First-principles data

Compound & Space group & System & Method & Substitutional energy [eV] \\
\hline
Bi2Ag2O2SSe & P4mm & S-site Te, 1 in 4 & r2SCAN+D3(BJ)-ATM & 0.71 \\